Calculated properties

Task: estimate the GAM result for HfZr2GeO8 in Cmm2 (remark: doubtful: it includes the strain energy of another functional's geometry).
Answer: formation energy -2.6 eV per atom

Task: estimate the MACE-MPA-0 (machine-learned potential) result for Ta6BSi2 in P-62m.
Answer: formation energy -0.5 eV per atom